Calculated properties

second intermediate in the aqueous cleavage of the Si-O bond of Si(OH)2F-OSi(OH)3 (a cluster model of SiO2) by water (helped by H2PO4⁻), 3 further explicit waters, etchant at 1 mol/L, associative path; at this point: adduct by B3LYP-D4/C-PCM -> silicon–oxygen separation along the bond to the leaving group 1.742 Å